When PdPtGeSi [Pm] is calculated with LAK, the N(E) within ~0.4 eV of EF is 0.237 states/eV per atom.
We ran AM05 on a substitutional Sb impurity at the Si site in B27 TiSi (6.25% Sb doping) and found that its N(E) within ~0.4 eV of EF is 0.421 states/eV per atom.
We ran DFT-PBE on neutral Ir on the Au site in IrAuAg2 [Pmm2, orthorhombic] (32-site supercell) and found that its N(E) within ~0.4 eV of EF is 0.690 states/eV per atom.
When LiMoN2 [Cm, monoclinic] (biaxially strained by +2% in the ordered crystal's own (10-10) plane) is calculated with LAK (remark: doubtful), the N(E) within ~0.4 eV of EF is 0.482 states/eV per atom.
We ran DFT-r2SCAN on a substitutional Zn impurity at the Ga site in ordered In0.5Ga0.5 [Pm-3m, cubic] (1 of 16 replaced) (remark: doubtful) and found that its N(E) within ~0.4 eV of EF is 0.441 states/eV per atom.
When a substitutional Cd impurity at the Mg site in MgCuZn [Imma, orthorhombic] (12.5% Cd doping) is calculated with AM05, the N(E) within ~0.4 eV of EF is 0.240 states/eV per atom.
When Ti5Ge3 [P63/mcm, hexagonal] is calculated with PW91, the N(E) within ~0.4 eV of EF is 0.721 states/eV per atom.
We ran DFT-PBEsol on a neutral missing Ru atom in RuTe2 [Pa-3, cubic] (24-site supercell) and found that its N(E) within ~0.4 eV of EF is 0.399 states/eV per atom.
We ran DFT (LDA) on a neutral missing Al atom in Nb2CAl MAX phase (32-site supercell) and found that its N(E) within ~0.4 eV of EF is 0.469 states/eV per atom.
When Ge substituting for Sn (site 2 of 5) in NaSn2 [C2/m] (1 in 16) is calculated with DFT-r2SCAN, the N(E) within ~0.4 eV of EF is 0.129 states/eV per atom.
We ran vdW-DF-C09 on S substituting for Br in MnNbBr6 [P-31m] (16.7% S) and found that its N(E) within ~0.4 eV of EF is 0.347 states/eV per atom, its spin polarisation near the Fermi level is 38.01 %, its total spin magnetic moment of the cell is 4.001 Bohr magnetons and its largest atomic spin magnetic moment is 3.645 Bohr magnetons.
We ran DFT-PBE on a substitutional N impurity at the O site (next to 2 Ir and 1 Ti) in TiIrO4 [Cmmm, orthorhombic] (1 of 16 replaced) and found that its N(E) within ~0.4 eV of EF is 0.355 states/eV per atom.
When CoWP [Pnma, orthorhombic] is calculated with DFT-PBEsol, the N(E) within ~0.4 eV of EF is 0.636 states/eV per atom.
When B2 RuSi is calculated with DFT-PBE (remark: doubtful), the N(E) within ~0.4 eV of EF is 0.155 states/eV per atom.
When Pb substituting for In in HgIn [R-3m] (1 in 16) is calculated with DFT-PBE (remark: doubtful: the k-mesh, or the interpolation on it, may be too coarse), the N(E) within ~0.4 eV of EF is 0.397 states/eV per atom.
When a substitutional Cl impurity at the B site (next to 6 Cr and 3 Ti) in TiCrB [P-62m, hexagonal] (16.7% Cl doping) is calculated with r2SCAN+rVV10, the N(E) within ~0.4 eV of EF is 0.457 states/eV per atom, the spin polarisation near the Fermi level is -25.82 %, the total spin magnetic moment of the cell is 7.599 Bohr magnetons and the largest atomic spin magnetic moment is 1.638 Bohr magnetons.
We ran DFT-PBEsol on neutral Be on the Ta site in BeTa2 [I4/mcm, tetragonal] (24-site supercell) and found that its N(E) within ~0.4 eV of EF is 0.695 states/eV per atom.
We ran DFT-PBEsol on neutral Co on the Ti site in TiCoSi [P31m, trigonal] (27-site supercell) and found that its N(E) within ~0.4 eV of EF is 0.757 states/eV per atom.
When a neutral Si-on-Mo antisite in MoCoSi [F-43m] (24-atom cell) is calculated with DFT-PBE (remark: doubtful), the N(E) within ~0.4 eV of EF is 0.885 states/eV per atom.
When a substitutional O impurity at the C site (site 2 of 3) in Ta4WC5 [R-3m, rhombohedral] (1 of 20 replaced) is calculated with DFT-r2SCAN, the N(E) within ~0.4 eV of EF is 0.332 states/eV per atom.
We ran DFT-PBEsol on a neutral missing Mn atom in L21 MnNi2Si (32-site supercell) and found that its N(E) within ~0.4 eV of EF is 0.680 states/eV per atom, its spin polarisation near the Fermi level is -28.52 %, its total spin magnetic moment of the cell is 26.59 Bohr magnetons and its largest atomic spin magnetic moment is 3.225 Bohr magnetons.
We ran DFT-PBEsol on GeSi3 [C2] and found that its N(E) within ~0.4 eV of EF is 0.139 states/eV per atom.
When the hcp Pt(10-10) surface (film thickness 7.2 Å) is calculated with DFT-PBE (remark: doubtful), the N(E) within ~0.4 eV of EF is 1.551 states/eV per atom.
When MoW3Te8 [Pm] is calculated with DFT-PBE, the N(E) within ~0.4 eV of EF is 0.311 states/eV per atom.